Simulation summary

According to r2SCAN+rVV10, AlN(0001) (0.75 ML OH and 0.25 ML H₂O filling the Al top sites) + 6.0 HCl adsorbed per nm² (1.00 nm² slab cell) (remark: a rebuilt layer, which a real surface needn't reach; from a provisional projection; the polar slab has an unscreened field; the starting surface has a lower form) has a bond-averaged H-N ICOHP for added H atoms with N coordination number 1 of -9.24 eV and an avg. H-N bond order from ICOBI, added H on 1 N of 0.84.